DFT results

one Na atom on free-standing pristine monolayer 1H-WS2 / r2SCAN+rVV10 (remark: this method missed its lab check) / maximum binding energy over all sites, relative to the free atom (positive = bound): 1.05 eV / saddle-point energy for passing through, measured from the free-atom limit: 7.82 eV / energy at the most stable site relative to bulk Na: 0.09 eV / transition-state energy for passing through the sheet, relative to bulk Na: 8.96 eV